First-principles data

| Crystal | Symmetry | Functional | ΔE_mix vs. Pm InGa2AlP4 and Pm InB2AlP4 [meV per atom] |
|---|---|---|---|
| InGaBAlP4 | Pm, no. 6 | vdW-DF2 | 15.18 |